First-principles data

SiH3 adsorbed on Co/Si-terminated CoSi(100) precovered with 4.3 PF3 per nm², 1.17 nm² cell by rev-vdW-DF2 → nearest-neighbour Si_ads–Co_surf distance 2.25 Å, minimum Si(ads)-Si(surf) bond distance 2.77 Å, nearest-neighbour H_ads–Co_surf distance 1.56 Å, maximum Si-H bond length within the adsorbate 1.75 Å
gas-phase ligand-exchange reaction AlF₃ + SnCl₄ → AlClF₂ + SnCl₃F by r²SCAN-D4//ωB97X-D3(BJ) (remark: not checked against measurements) → molar reaction enthalpy ΔrH at T = 298 K 49.9 kJ mol⁻¹
molybdenum monocarbide in P6̄m2, In atom occupying a C lattice site (In_C) by optB86b-vdW on r²SCAN geometries (remark: not checked against measurements) → In impurity formation energy, referenced to bulk In and diamond 9.13 eV
amorphous In-Ga oxide (In:Ga = 1:5), O atom (neighbours Ga at 1.79 Å (which has 4 O), Ga at 1.82 Å (4 O); 3.7 Å from the defect) at an O vacancy (charge +2; the missing O was bonded to 4 Ga; nearest metals Ga at 2.2 Å, Ga at 2.2 Å, Ga at 2.5 Å, Ga at 2.7 Å and Ga at 3.5 Å), 1 eV broadening, energy scale calibrated to ZnO's measured peak by r²SCAN with half a core hole (remark: not checked against measurements; a learned potential made the glass) → σ_peak (O K-edge absorption, 1st of 3 peaks) 0.99 Mb, oxygen K-edge photoabsorption cross section at peak 2 of 3 1.10 Mb, photoabsorption cross-section σ at the 3rd of 3 O K-edge peaks 0.43 Mb
monoclinic hafnium oxide, Sc atom occupying a Hf lattice site paired with a Sn atom occupying a Hf lattice site (Sc_Hf–Sn_Hf), charge 0, spin 1/2, about C1 symmetry, nucleus: Sn with 7 O at 2.03 to 2.42 Å, part of the defect, 5.83 Å from the atom with the most spin by DD-PBE0 on HSE06 geometries (remark: the isotropic part lacks core polarization) → a_iso(¹¹⁹Sn) 2.71 MHz, anisotropic ¹¹⁹Sn hyperfine coupling constant b (A∥ = a + 2b) -0.12 MHz
unpassivated (101̄0) face of wurtzite ZnO, ordered monolayer of the phosphonic acid C6H2F5O3P (R-PO(OH)2 → RPO3H* + H*, R = pentafluorophenyl, H* on a surface anion), molecules packed at 3.98 per nm², 2 to a cell by optB88-vdW on rev-vdW-DF2 geometries (remark: not checked against measurements; protons moved, so the layer isn't quite the equation's product) → grafting energy per molecule from the vapour onto the ungrafted surface (favourable when negative) -3.59 eV
amorphous In-Zn-O with In:Zn = 5:1, In atom (bonded to 6 O at 2.12 to 2.28 Å), pristine, quenched model 5 by r²SCAN with semicore states (remark: such values missed their lab check, which had only other elements; a learned potential made the glass) → ¹¹⁵In quadrupolar coupling constant C_Q 178 MHz
Se replacing one S atom in isolated 1L puckered GeS by DFT-HSE06 (remark: depends on the cell's size; the defect holds the carrier little better than the perfect sheet does; the carrier is lower when delocalised; such values missed their lab check) → (0/+) thermodynamic transition level above the valence band edge -0.41 eV, (0/+) thermodynamic transition level below the conduction band edge 2.86 eV, vacuum-aligned ε(+1/0) -6.00 eV
amorphous SiO2 with 2.1 OSiMe3 and 2.1 OH per nm², etch step (*O)3Si(OSi(CH3)3) + HF(g) + NH3(g) → (*O)2SiF(OSi(CH3)3) + *OH + NH3(g) (HF breaking the Si-O back bond, with NH3 as the proton's relay), at the Si that starts bonded to O at 1.59, O at 1.61, O at 1.65 and O at 1.65 Å, whose 1.61 Å bond breaks, 1.45 nm² cell by rev-vdW-DF2//r²SCAN+rVV10 (remark: r2SCAN+rVV10 missed its lab check on barriers; a better way to the gas may need less; one patch of a glass that a learned potential made; one site of one small amorphous model) → maximum energy increase from any state to any later state along the reaction path, counting desorption 1.32 eV
Al-doped, O-deficient tetragonal ZrO₂ (P42/nmc) with Al on 12.5% of cation sites and compensating vacancies on 3.12% of O sites, on a (001) polar-phase template at 0% epitaxial strain, in its own energetically favored orientation, one Zr₂₈Al₄O₆₂ quasirandom configuration by DFT-r2SCAN (remark: not checked against measurements; the tetragonal cell is distorted, and is tetragonal only on average) → calculated band-gap energy (counting any defect levels) 4.30 eV
amorphous InGaZnO_x (In/Ga/Zn molar ratio 1/4/1), Ga atom (bonded to 4 O; 3.80 Å from the defect) at an O vacancy (charge 0; the missing O was bonded to 3 Ga; nearest metals Ga at 1.5 Å, Ga at 1.6 Å, Ga at 2.6 Å, Ga at 3.5 Å and Zn at 3.5 Å) by HSE06 on r²SCAN geometries (remark: such values missed their lab check; a learned potential made the glass) → gallium-71 quadrupolar coupling C_Q 11.2 MHz
BPSG with an atomic ratio B:P:Si = 3:2:14 (modeled as Si₂₈B₆P₄O₇₅), reaction P=O + HCl → P(Cl)-OH of one molecule with one P=O bond, lowest among the bonds of this kind examined by r²SCAN on r²SCAN+rVV10 geometries (remark: the same calculation in r2SCAN+rVV10 missed its lab check on reaction energies; the glass is a bond-switching model) → ΔrE relative to the infinitely separated molecule and glass, negative if exoergic 0.54 eV
amorphous InGaZnO_x (In/Ga/Zn molar ratio 2/1/3), O atom (of a hydroxyl; neighbours In at 2.16 Å (which has 6 O), In at 2.22 Å (5 O), Zn at 2.28 Å (5 O); H at 0.964 Å; 0.96 Å from the defect) at interstitial H (charge +1; as a hydroxyl; nearest metals In at 2.7 Å, In at 2.8 Å, Zn at 2.8 Å, Zn at 2.8 Å and Ga at 3.1 Å), 1 eV broadening, energies calibrated against the measured ZnO peak by LAK with a full core hole on r²SCAN geometries (remark: not checked against measurements; a learned potential made the glass; includes a lasting rearrangement of the glass) → σ_peak (O K-edge absorption, 1st of 2 peaks) 1.39 Mb, oxygen K-edge photoabsorption cross section at peak 2 of 2 1.01 Mb
a shorted capacitor of polar (Pca21) ZrO2 (001) between Ti-ended TiB2(0001) electrodes, 8 cation planes thick, AlB2-type TiB2 strained to fit the film, abrupt single-domain model, polarization counted from cubic fluorite by spin-polarized r²SCAN+rVV10 on geometries relaxed without spin (remark: the same calculation in r2SCAN+rVV10 missed its lab check; includes any change in the interface's bonding) → n-type SBH difference between polarization states (away from minus toward the electrode) 0.32 eV
amorphous Si3N4 with 4.3 NH2 and 4.3 NH per nm², C atom (in a molecule with no bond to the surface; bonded to 2 H and 2 C; 2.4 Å above the adsorbate-free surface's top heavy atom) of intact adsorbed Ru(EtCp)2, coverage 0.86 per nm² by PBEsol ΔSCF on r²SCAN+rVV10 geometries (remark: not checked against measurements; one small patch, and a learned potential made the glass; the surface is metastable, as it has a lower form) → core-level C 1s binding-energy shift (relative to C bonded to 2 H and 2 C in gaseous Ru(EtCp)2) -0.94 eV
single Zn adatom on the Ti(0001) surface, unreacted with the surface by r²SCAN+rVV10 (remark: this method missed its lab check; the slab's magnetism may be an artefact) → adsorption energy relative to the isolated gas-phase atom (positive = exothermic) 1.71 eV